Within r2SCAN+rVV10 shifted to the HSE06 gap, Li2PtO6H6 (space group P-3, no. 147) is found to have an optical absorption edge at 1 μm⁻¹ (direct transitions only) of 4.88 eV, a calculated onset energy in excess of the band gap Eg of 0.35 eV, an optical absorption edge at 10 μm⁻¹ (direct transitions only) of 5.06 eV, a direct-transition absorption coefficient α(589 nm) of 0.00 per μm and an ideal solar cell efficiency η (thickness L = 0.5 μm, direct absorption) of 0.0 %. Within r2SCAN shifted to the HSE06 gap, TbSmRb2O4 (space group P2/m, no. 10) (remark: 4f levels left out) is found to have an optical absorption edge at 1 μm⁻¹ (direct transitions only) of 5.06 eV, a calculated onset energy in excess of the band gap Eg of 0.14 eV, an optical absorption edge at 10 μm⁻¹ (direct transitions only) of 5.41 eV, a direct-transition absorption coefficient α(589 nm) of 0.00 per μm and an ideal solar cell efficiency η (thickness L = 0.5 μm, direct absorption) of 0.0 %. SnPb2CaCl8 (space group P2/m, no. 10) was studied in r2SCAN+rVV10 shifted to the HSE06 gap, where its optical absorption edge at 1 μm⁻¹ (direct transitions only) equals 4.05 eV, its calculated onset energy in excess of the band gap Eg equals 0.33 eV, its optical absorption edge at 10 μm⁻¹ (direct transitions only) equals 4.18 eV, its direct-transition absorption coefficient α(589 nm) equals 0.00 per μm and its ideal solar cell efficiency η (thickness L = 0.5 μm, direct absorption) equals 0.0 %. Within r2SCAN+rVV10 shifted to the HSE06 gap, Zn2MgCs2Se4 (space group C2/m, no. 12) is found to have an optical absorption edge at 1 μm⁻¹ (direct transitions only) of 3.27 eV, a calculated onset energy in excess of the band gap Eg of 0.07 eV, an optical absorption edge at 10 μm⁻¹ (direct transitions only) of 4.17 eV, a direct-transition absorption coefficient α(589 nm) of 0.00 per μm and an ideal solar cell efficiency η (thickness L = 0.5 μm, direct absorption) of 2.3 %. Sr7O13B4 (space group C2/c, no. 15) was studied in r2SCAN shifted to the HSE06 gap, where its optical absorption edge at 1 μm⁻¹ (direct transitions only) equals 6.27 eV, its calculated onset energy in excess of the band gap Eg equals 0.49 eV, its optical absorption edge at 10 μm⁻¹ (direct transitions only) equals 7.20 eV, its direct-transition absorption coefficient α(589 nm) equals 0.00 per μm and its ideal solar cell efficiency η (thickness L = 0.5 μm, direct absorption) equals 0.0 %. C10H4O9Sr2 (space group C2/c, no. 15) was studied in r2SCAN+rVV10 shifted to the HSE06 gap, where its optical absorption edge at 1 μm⁻¹ (direct transitions only) equals 4.20 eV, its calculated onset energy in excess of the band gap Eg equals 0.00 eV, its optical absorption edge at 10 μm⁻¹ (direct transitions only) equals 4.46 eV, its direct-transition absorption coefficient α(589 nm) equals 0.00 per μm and its ideal solar cell efficiency η (thickness L = 0.5 μm, direct absorption) equals 0.0 %. Ba3Ge6O12N2 (space group P-3) was studied in r2SCAN shifted to the HSE06 gap, where its optical absorption edge at 1 μm⁻¹ (direct transitions only) equals 5.27 eV, its calculated onset energy in excess of the band gap Eg equals 0.31 eV, its optical absorption edge at 10 μm⁻¹ (direct transitions only) equals 6.25 eV, its direct-transition absorption coefficient α(589 nm) equals 0.00 per μm and its ideal solar cell efficiency η (thickness L = 0.5 μm, direct absorption) equals 0.0 %. MgBaS2 (space group Cmcm, no. 63) was studied in r2SCAN+rVV10 shifted to the HSE06 gap, where its optical absorption edge at 1 μm⁻¹ (direct transitions only) equals 4.14 eV, its calculated onset energy in excess of the band gap Eg equals 0.92 eV, its optical absorption edge at 10 μm⁻¹ (direct transitions only) equals 4.80 eV, its direct-transition absorption coefficient α(589 nm) equals 0.00 per μm and its ideal solar cell efficiency η (thickness L = 0.5 μm, direct absorption) equals 0.1 %. KNa(SH)2 (space group C2/m) was studied in r2SCAN+rVV10 shifted to the HSE06 gap, where its optical absorption edge at 1 μm⁻¹ (direct transitions only) equals 4.40 eV, its calculated onset energy in excess of the band gap Eg equals 0.07 eV, its optical absorption edge at 10 μm⁻¹ (direct transitions only) equals 5.44 eV, its direct-transition absorption coefficient α(589 nm) equals 0.00 per μm and its ideal solar cell efficiency η (thickness L = 0.5 μm, direct absorption) equals 0.0 %. DyTmCu2O4 (space group P-3m1) was studied in r2SCAN shifted to the HSE06 gap (remark: 4f levels left out), where its optical absorption edge at 1 μm⁻¹ (direct transitions only) equals 4.07 eV, its calculated onset energy in excess of the band gap Eg equals 0.10 eV, its optical absorption edge at 10 μm⁻¹ (direct transitions only) equals 4.12 eV, its direct-transition absorption coefficient α(589 nm) equals 0.00 per μm and its ideal solar cell efficiency η (thickness L = 0.5 μm, direct absorption) equals 0.0 %. Within r2SCAN+rVV10 shifted to the HSE06 gap, P4O6S4 (space group I-4c2, no. 120) is found to have an optical absorption edge at 1 μm⁻¹ (direct transitions only) of 5.29 eV, a calculated onset energy in excess of the band gap Eg of 0.10 eV, an optical absorption edge at 10 μm⁻¹ (direct transitions only) of 5.64 eV, a direct-transition absorption coefficient α(589 nm) of 0.00 per μm and an ideal solar cell efficiency η (thickness L = 0.5 μm, direct absorption) of 0.0 %. ordered Mg0.5Hg0.25Zn0.25S (space group I-42m, no. 121) was studied in r2SCAN shifted to the HSE06 gap, where its optical absorption edge at 1 μm⁻¹ (direct transitions only) equals 2.82 eV, its calculated onset energy in excess of the band gap Eg equals 0.03 eV, its optical absorption edge at 10 μm⁻¹ (direct transitions only) equals 3.75 eV, its direct-transition absorption coefficient α(589 nm) equals 0.00 per μm and its ideal solar cell efficiency η (thickness L = 0.5 μm, direct absorption) equals 6.7 %. Within r2SCAN shifted to the HSE06 gap, Mo2TbKO8 (space group Pbcn, no. 60) (remark: 4f levels left out) is found to have an optical absorption edge at 1 μm⁻¹ (direct transitions only) of 5.25 eV, a calculated onset energy in excess of the band gap Eg of 0.24 eV, an optical absorption edge at 10 μm⁻¹ (direct transitions only) of 5.48 eV, a direct-transition absorption coefficient α(589 nm) of 0.00 per μm and an ideal solar cell efficiency η (thickness L = 0.5 μm, direct absorption) of 0.0 %. Within r2SCAN shifted to the HSE06 gap, SnYO2N (space group P63cm, no. 185) is found to have an optical absorption edge at 1 μm⁻¹ (direct transitions only) of 3.33 eV, a calculated onset energy in excess of the band gap Eg of 0.17 eV, an optical absorption edge at 10 μm⁻¹ (direct transitions only) of 3.98 eV, a direct-transition absorption coefficient α(589 nm) of 0.00 per μm and an ideal solar cell efficiency η (thickness L = 0.5 μm, direct absorption) of 2.0 %. Within r2SCAN+rVV10 shifted to the HSE06 gap, Fr5HCl4 (space group Immm, no. 71) is found to have an optical absorption edge at 1 μm⁻¹ (direct transitions only) of 4.20 eV, a calculated onset energy in excess of the band gap Eg of 0.55 eV, an optical absorption edge at 10 μm⁻¹ (direct transitions only) of 4.55 eV, a direct-transition absorption coefficient α(589 nm) of 0.00 per μm and an ideal solar cell efficiency η (thickness L = 0.5 μm, direct absorption) of 0.0 %. Within r2SCAN shifted to the HSE06 gap, Ga2Sr2O5 (space group Pbca, no. 61) is found to have an optical absorption edge at 1 μm⁻¹ (direct transitions only) of 4.91 eV, a calculated onset energy in excess of the band gap Eg of 0.08 eV, an optical absorption edge at 10 μm⁻¹ (direct transitions only) of 5.59 eV, a direct-transition absorption coefficient α(589 nm) of 0.00 per μm and an ideal solar cell efficiency η (thickness L = 0.5 μm, direct absorption) of 0.0 %.